Computed values

DFT (PBEsol) run on Sr2ZrTiO6 (space group I4/m), F substituting for O (4-fold site), 16.7% F finished: length of lattice vector a = 5.662 angstrom, unit-cell parameter c = 8.151 angstrom, average distance from the dopant site to its 2 nearest neighbors = 2.191 angstrom, relative variation of the volume per atom = 2.705 %
DFT (PBEsol) run on CoNi2Fe3 (space group P3m1, No. 156), platinum at the nickel position (next to 2 Co, 9 Fe and 3 Ni), 8.33% Pt finished: length of lattice vector a = 3.959 angstrom, unit-cell parameter c = 4.875 angstrom, average distance from the dopant site to its 14 nearest neighbors = 2.628 angstrom, relative variation of the volume per atom = 1.567 %